DFT results

perovskite calcium titanium trioxide(120) surface (Pnma) | r2SCAN meta-GGA | surface energy: 1.3 J/m²
Ba₂PdH₄(210) surface (Pnma) | r²SCAN+rVV10 | surface energy: 0.7 J/m²
Sr₄SnSe₂S₃(101) surface (Imm2) | r2SCAN meta-GGA | surface energy: 0.4 J/m²
Fe₄B(201) surface (P-42₁c) | r2SCAN meta-GGA | surface energy: 2.3 J/m²
ordered Cs₀.₅Rb₀.₅F(122) surface (Pnma) | r2SCAN meta-GGA | surface energy: 0.3 J/m²
Ni₃Ga₂GeSi₃(301) surface (Cm), NM calculation | r2SCAN meta-GGA | surface energy: 1.2 J/m²
SrNd2Os3Si9 (Cm), (31-1) surface | r2SCAN meta-GGA | surface energy: 1.4 J/m²
Mg17Sb4Te11 (Imm2), (121) surface | r²SCAN+rVV10 | surface energy: 0.5 J/m²